Simulation summary

crystal	system	functional	remark	log10(k_Eyring/s⁻¹) per bond at 80 °C with 1 mol/L etchant	log10(k_Eyring/s⁻¹) per bond at 160 °C with 1 mol/L etchant
aqueous cleavage of the Si-O bond of Si(C2H5)(OH)2-OSiH3 (a cluster model of a low-k film or a silane's monolayer) by water (helped by H3PO4)	explicit solvation by 3 further H2O, 1 mol dm⁻³ etchant, by an associative mechanism	LC-ωPBE-D3(BJ)/SMD//B3LYP-D4	this method missed its lab check; the change with temperature is unreliable	-3.4	-2.6